Computed values

Task: estimate the r²SCAN result for orthorhombic ZrNbO₄ (No. 47).
Answer: atomic volume 12.4 Å^3/atom

Q: What does GGA-PBEsol give for monoclinic NbTe₂ (+4.5% (010) biaxial strain)?
A: The calculated VBM–CBM gap is 0.00 eV.
Measurements on unstrained NbTe2 (C2/m) find a band gap of 0 eV (a metal, no gap).